Computed values

We ran r2SCAN+rVV10 with HSE06 band edges on Gd₂BiO₂(001) [I4/mmm] on AlSb(100) [F-43m] (remark: this method failed a lab check: a barrier's change between two metals on one substrate; 4f levels left out) and found that its barrier height ΦBn is 0.444 eV and its barrier height ΦBp is 1.11 eV. We ran derived from HSE06 and from an estimate of the branch point (r2SCAN) on tetragonal InTe₂Tl and found that its shifted CNL position E_CNL − EV is 0.591 eV. When YH₂(111) [Fm-3m] grown on Bi₂Te₃(0001) [R-3m] is calculated with r2SCAN+rVV10 (remark: this method failed a lab check: work of separation), the interface separation energy is 1.02 J m-2. When Ca₃SiO(110) [Pnma] grown on CaF₂(111) [Fm-3m], fit 3 is calculated with r2SCAN+rVV10, the interface separation energy is 0.627 J m-2, the closest atomic contact across the interface is 2.35 angstrom and the interfacial dipole energy is 0.696 eV. We ran r2SCAN+rVV10 on Li₂AgSb(110) [F-43m] grown on La₂SiO₅(010) [P2₁/c] and found that its interface separation energy is 1.15 J m-2, its closest atomic contact across the interface is 1.90 angstrom and its interfacial dipole energy is 0.960 eV. We ran r2SCAN+rVV10 on MnPd(110) [P4/mmm] grown on NiAs(10-11) [P6₃/mmc] and found that its interface separation energy is 2.95 J m-2, its closest atomic contact across the interface is 2.48 angstrom and its work function of MnPd minus that of NiAs is -0.398 eV. When GaSb(110) [F-43m] grown on BaGeF₆(01-12) [R-3m] is calculated with r2SCAN+rVV10, the interface separation energy is 0.224 J m-2, the closest atomic contact across the interface is 2.19 angstrom and the interfacial dipole energy is 0.142 eV. We ran r2SCAN+rVV10 with HSE06 band edges on the MoTeS/HfNI vdW heterojunction (remark: this method failed a lab check: barrier for holes) and found that its valence band step from MoTeS to HfNI is 0.981 eV. When Cu₂MgSiS₄(110) [Pmn2₁] grown on SnO₂(100) [P4₂/mnm] is calculated with r2SCAN+rVV10, the interface separation energy is 0.567 J m-2, the closest atomic contact across the interface is 1.93 angstrom and the interfacial dipole energy is -0.816 eV. We ran a dielectric-dependent hybrid+SOC on the La₀.₅Y₀.₅ScO₃/CaHf₀.₇₅Ge₀.₂₅O₃ interface, coherently strained to (001)-oriented SrTiO₃ (remark: this method failed a lab check: barrier for electrons) and found that its conduction band step from La₀.₅Y₀.₅ScO₃ to CaHf₀.₇₅Ge₀.₂₅O₃ is -0.341 eV. When Sc₂S₃(001) [Fddd] grown on Ca₂Nb₂O₇(110) [Fd-3m] is calculated with r2SCAN+rVV10, the interface separation energy is 0.743 J m-2, the closest atomic contact across the interface is 2.16 angstrom and the interfacial dipole energy is 0.850 eV. When R-3m NaErS2(0001) on F-43m GaAs(111)B, fit 3 is calculated with r2SCAN+rVV10 with HSE06 band edges (remark: 4f levels left out), the valence band step from GaAs to NaErS₂ is -1.72 eV and the conduction band step from GaAs to NaErS₂ is 0.115 eV. We ran r2SCAN+rVV10 on thortveitite-type Y₂Si₂O₇(110) with a Cu(111) overlayer and found that its metal–substrate distance is 2.10 angstrom. When an InGaAs₂(001) [P-4m2] [zincblende (100)]/Ba₂SnO₄(001) [I4/mmm] junction is calculated with r2SCAN+rVV10 with HSE06 band edges, the valence band step from Ba₂SnO₄ to InGaAs₂ is 2.94 eV and the conduction band step from Ba₂SnO₄ to InGaAs₂ is -0.927 eV. When MoO₂(001) [P4₂/mnm] grown on La₂SiO₅(10-1) [P2₁/c] is calculated with r2SCAN+rVV10, the closest atomic contact across the interface is 2.10 angstrom and the interfacial dipole energy is 0.537 eV. We ran dielectric-dependent PBE0 on a-AlNbO₄ deposited on 4H-SiC (remark: a learned potential made the glass) and found that its calculated energy gap of the insulator is 5.87 eV. When Ag(111) [Fm-3m] grown on Sr₃V₂O₈(0001) [R-3m] is calculated with r2SCAN+rVV10 (remark: this method failed a lab check: work of separation), the interface separation energy is 0.555 J m-2. We ran r²SCAN on monoclinic Tl₂ZrO₃ (thallium zirconium oxide) (P2₁/m) and found that its enthalpy of formation is -2.16 eV per atom. When a ZnS(10-10) [P6₃mc]/Cu₂HgSiS₄(010) [Pmn2₁] junction is calculated with r2SCAN+rVV10 with HSE06 band edges, the valence band step from Cu₂HgSiS₄ to ZnS is -0.609 eV and the conduction band step from Cu₂HgSiS₄ to ZnS is 1.19 eV. When Au(111) [Fm-3m] on Ba₃As₂O₈(0001) [R-3m] is calculated with r2SCAN+rVV10 with HSE06 band edges (remark: this method failed a lab check: a barrier's change between two metals on one substrate), the barrier height ΦBn is 4.21 eV and the barrier height ΦBp is 2.06 eV. We ran r2SCAN+rVV10 with HSE06 band edges on a CaNb₂O₆(110) [Pbcn]/ZnS(100) [F-43m] junction, fit 2 and found that its valence band step from ZnS to CaNb₂O₆ is -2.78 eV and its conduction band step from ZnS to CaNb₂O₆ is -0.900 eV. We ran r2SCAN+rVV10 with HSE06 band edges on R-3c CaCO3(10-14) on R-3c NaNO3(10-14) and found that its valence band step from NaNO₃ to CaCO₃ is 0.577 eV and its conduction band step from NaNO₃ to CaCO₃ is 2.58 eV. We ran r2SCAN+rVV10 on Fm-3m Au(111) on P-3m1 CaMg2As2(0001) and found that its closest atomic contact across the interface is 2.64 angstrom and its interfacial dipole energy is 1.80 eV. When Cs₂ZrCl₆(100) [Fm-3m] grown on Cu₂ZnSnS₄(100) [I-4], fit 2 is calculated with r2SCAN+rVV10, the interface separation energy is 0.117 J m-2.